Computed values

crystal, space group, method, remark, "energy of mixing ΔE_mix (reference states: Ba2LaTaO6 and Sr2LaTaO6, both in space group C2/m) [meV atom⁻¹]"
TaLaSrBaO6, "Cm, monoclinic", r²SCAN, doubtful: the cell and its end members may not have kept one structure, 5.378